Formula	Symmetry	Case	Functional	Remark	Result
InGaZnO<sub>4</sub> (amorphous)	-	Ga atom (neighbours O at 1.91, 1.92, 2.04 and 2.08 Å; nearest metal In at 2.99 Å; 2.21 Å from the defect) with the most spin in its sphere at an O vacancy (charge +1; the missing O was bonded to 1 In and 2 Ga; nearest metals Ga at 2.2 Å, In at 2.3 Å, Ga at 2.9 Å, In at 2.9 Å and Zn at 3.6 Å)	r²SCAN	a learned potential made the glass; this form is never the stable one in HSE06	net s spin on the atom (in its PAW sphere) 0.064 electrons; net p spin on the atom (in its PAW sphere) 0.065 electrons; net d spin on the atom (in its PAW sphere) 0.012 electrons
anatase-type TiO<sub>2</sub> containing 1 interstitial Li and 1 Ti-site La for every 8 formula units	-	lowest-energy configuration found, relaxed to zero stress, space group P1, parent anatase axes with a ≤ b, single domain at 0 K and constant strain	r2SCAN+rVV10 with PBEsol's Born charges and ε∞	this method missed its lab check; the cell is polar, so this may be a frozen ferroelectric's response	permittivity between fields of ±1 MV/cm (along b) 49.7; polarization induced by 1 MV/cm (along b, in the stiffer sense) 4.04 μC/cm²; energy density stored at 1 MV/cm (along b, in the stiffer sense) 1.98 J/cm³; polarization induced by 1 MV/cm (along b, in the softer sense) 4.59 μC/cm²; energy density stored at 1 MV/cm (along b, in the softer sense) 2.34 J/cm³
a-HfO<sub>2</sub> slab with 6.7 surface OH per nm²	-	reaction [C2H5O]* + Ru(tmm)(CO)3 → [C2H5O]Ru(tmm)(CO)2* + CO (Ru(tmm)(CO)3 = tricarbonyl(trimethylenemethane)ruthenium) at a full inhibitor layer of ethanol (bound by EtOH + OH* → C2H5O* + H2O; 5.9 per nm²), less one molecule per cell,, supercell area of 1.19 nm²	r2SCAN+rVV10	not checked against measurements; a higher saddle may lie on the way; from a constrained structure, not a true saddle; one patch of a glass that a learned potential made; the constraint may raise the top	transition-state energy (relative to the separated reactants) 2.61 eV; activation barrier (from the adsorbed state) 3.28 eV
Cu	Fm-3m	Ru-F pair (Ru on Cu's site and F on Cu's site), 108-site supercell	PBEsol on rescaled r2SCAN geometries	the same calculation in r2SCAN missed its lab check on indium's pairs in Cu and Ag	binding energy (of the most stable configuration found, positive if they attract) 0.029 eV
diamond cubic Si	Fd-3m, No. 227	Ta<sub>Si</sub>, charge -1, spin 1, about Td symmetry, nucleus: Ta with 4 Si at 2.49 Å, part of the defect and with the most spin	HSE06	transition-metal guests' couplings missed their lab check; the orbital term is left out, and may be large; the isotropic part lacks core polarization; in a test radical the isotropic part was over 25% off the all-electron value	axial ¹⁸¹Ta hyperfine coupling b (A∥ = a + 2b) 0.00 MHz
α-quartz SiO2	P3221	F on O's site next to F on O's site, charge 0, C1 symmetry	HSE06 at r2SCAN's lattice	the structure may be metastable in r2SCAN	bond length F-Si (the shortest at the defect) 1.572 Å; bond length F-Si (the 2nd shortest at the defect) 1.593 Å
elementary step cyclo[C(CH<sub>2</sub>CH<sub>3</sub>)(SiI<sub>3</sub>)CHCHCHCH]* → C5H4Et* + SiI<sub>3</sub>* on CsCl-type RuSi(110) (Ru/Si termination)	-	-	RPBE//rev-vdW-DF2	not checked against measurements	reaction energy (each species adsorbed separately) -0.99 eV
P-for-Si substitution at the CSL interface of tetragonal WSi<sub>2</sub>(110) and TiN(111) (Ti-terminated)	-	1 solute per 0.71 nm², 4:9 surface unit cell match, twist angle 0.2°, TiN strain 1.2% and 0.4%	PBEsol	the same calculation in r2SCAN missed its lab check; an idealized interface, with no sites tried inside the TiN; the conductor would break within itself first	Rice-Wang change in the work of separation per solute atom (negative if embrittling) (solute on the WSi2 fracture surface) 0.13 eV
bare Ru(0001)	-	(diisopropylamino)silane adsorbed on a full inhibitor layer of butanethiol (bound by BuSH → C4H9S* + ½ H2; 5.7 per nm²), 1.57 nm² cell	r2SCAN+rVV10	not checked against measurements	molecular adsorption energy (negative if bound) -0.41 eV
Zr at the Mo(110)/α-Al<sub>2</sub>O<sub>3</sub>(0001) coincidence interface with Al-terminated α-Al<sub>2</sub>O<sub>3</sub>	-	solute on the most compressed Mo site, one per 0.77 nm², 11:4 cell match, 7.1° rotation, Al<sub>2</sub>O<sub>3</sub> strain 2.4% and -3.9%	r²SCAN	not checked against measurements; an idealized interface, with no sites tried inside the Al2O3; the cell's two interfaces act on each other across the thin layer	segregation energy from a substitutional site in bulk Mo (negative if bound) -0.53 eV
(100) surface of δ-ZnCl<sub>2</sub>	-	reaction Zn* + 2 Cl* + N2H4(g) → Zn vacancy + ZnCl2(N2H4)(g) at a top Zn atom (originally bonded to 4 Cl), cell area 1.82 nm²	HSE06-D3(BJ)//r2SCAN+rVV10	not checked against measurements	overall reaction energy per atom removed 1.60 eV
amorphous In-Ga-Zn oxide (In:Ga:Zn = 1:3:2)	-	Ga atom (bonded to 4 O at 1.81 to 1.88 Å) (the higher in coupling of 2 such), defect-free, quenched sample 7	r2SCAN with semicore states	such values missed their lab check; a learned potential made the glass	quadrupole coupling C_Q of ⁷¹Ga -11.8 MHz
clean Si(001)-2×1, calculated in a cell of four dimers	-	neutral Ge atom on Si's site, 1.18 nm² cell	HSE06-D3(BJ)//r2SCAN+rVV10	its k-points omit Γ, so the gap may be too wide	computed gap of the thin slab with its surface states (with Ge in the fourth atomic layer (between the dimer rows)) 0.82 eV; highest occupied level of the slab (with Ge in the fourth atomic layer (between the dimer rows), relative to vacuum) -5.52 eV; lowest unoccupied level of the slab (with Ge in the fourth atomic layer (between the dimer rows), relative to vacuum) -4.70 eV; computed gap of the thin slab with its surface states (with Ge in the fourth atomic layer (under a dimer row)) 0.80 eV; highest occupied level of the slab (with Ge in the fourth atomic layer (under a dimer row), relative to vacuum) -5.46 eV; lowest unoccupied level of the slab (with Ge in the fourth atomic layer (under a dimer row), relative to vacuum) -4.66 eV
two-atom system of uncharged Ru and Ag in free space	-	lowest state identified, negative values mean the silver end is negative	scalar-relativistic r2SCAN	-	dipole moment (0.8 Å apart) -0.89 D; dipole moment (0.9 Å apart) -1.08 D; dipole moment (1 Å apart) -1.36 D; dipole moment (1.1 Å apart) -1.77 D; dipole moment (1.2 Å apart) -1.69 D; dipole moment (1.3 Å apart) -0.81 D
gaseous Ru(CO)(N2)	-	name: carbonyl(dinitrogen)ruthenium	binary-encounter-Bethe (BEB) theory on Hartree-Fock orbitals with an ωB97M-V threshold	not checked against measurements; Hartree-Fock's electronic state may differ from DFT's	total electron-impact ionization cross section at 8 eV 0.0563 Å²; total electron-impact ionization cross section at 10 eV 0.558 Å²; total electron-impact ionization cross section at 12 eV 1.43 Å²; total electron-impact ionization cross section at 15 eV 2.63 Å²; total electron-impact ionization cross section at 20 eV 4.56 Å²; total electron-impact ionization cross section at 30 eV 7.81 Å²
third transition state in the aqueous cleavage of the Si-C bond of SiF3-CH3 (a cluster model of a low-k organosilicate) by HF2⁻	-	4 further explicit waters, etchant at 1 mol/L, associative path; at this point: Si-C breaks and 3 H transfers	ωB97M-V/SMD//B3LYP-D4	-	Si-C Wiberg bond order (bond to the leaving group) 0.39; intrinsic atomic orbital charge on the central Si 1.97 e; intrinsic atomic orbital charge on the leaving C -0.94 e